First-principles data

crystal	space group	case	method	remark	result
SbPbF7	No. 2	-	rVV10	doubtful	hole mass (harmonic mean over directions) 3.265 m_e
C10H6F6N2O2	No. 2	external pressure of 6 GPa	rVV10	doubtful: the cell isn't fully relaxed	hole mass (harmonic mean over directions) 2.530 m_e
Rb2TeO2F4	No. 87	-	mBJ	doubtful	hole mass (harmonic mean over directions) 9.033 m_e
Al2Ga2NP3	No. 8	(100) plane strained biaxially by +2%, remaining dimensions unchanged	r2SCAN	-	hole mass (harmonic mean over directions) 0.281 m_e; energy relative to the unstrained cell 11.10 meV/atom; mean in-plane stress, positive in tension 4.857 GPa
PbGeSi4N8	No. 82	shear strain of +3% between the [100] and [001] directions	r2SCAN	doubtful	hole mass (harmonic mean over directions) 1.434 m_e
NbCs3O4	No. 121	constrained to the Rb3NbO4 lattice	mBJ	-	hole mass (harmonic mean over directions) 2.485 m_e
Bi2SrS4	No. 166	-	r2SCAN+D4	-	hole mass (harmonic mean over directions) 0.914 m_e
Ca3BaSe4	No. 65	-	r2SCAN	-	hole mass (harmonic mean over directions) 0.493 m_e; shear modulus (Hill average) 30.69 GPa; Young's modulus (Hill average) 75.86 GPa; Poisson's ratio (Hill average) 0.236; longitudinal speed of sound in a polycrystal 4.641 km/s
C4H10N2O4	No. 56	(010)-plane biaxial strain: +1%	HSE06+D3(BJ)	doubtful	hole mass (harmonic mean over directions) 3.140 m_e
orthorhombic tridymite (SiO2)	C2221	+2% uniaxial strain along [100], other dimensions held	PBEsol	doubtful	hole mass (harmonic mean over directions) 2.296 m_e
Cd2SnO4	C2/m	-	PBEsol	-	hole mass (harmonic mean over directions) 1.411 m_e
SnBi2TeSe4	No. 1	-	OFR2	doubtful	hole mass (harmonic mean over directions) 0.499 m_e
Sn3Si3N8	No. 6	-	PBEsol+D3(BJ)	doubtful	hole mass (harmonic mean over directions) 2.277 m_e
Cd4HgSSe4	No. 160	constrained to the HgZn4SSe4 lattice	r2SCAN	-	hole mass (harmonic mean over directions) 0.228 m_e
Cu2La2Ba2Se3S3	No. 6	(001)-plane biaxial strain: +4.5%	PBEsol	doubtful	hole mass (harmonic mean over directions) 1.973 m_e
HfGa2MgO6	No. 146	-	HLE17	doubtful	hole mass (harmonic mean over directions) 2.551 m_e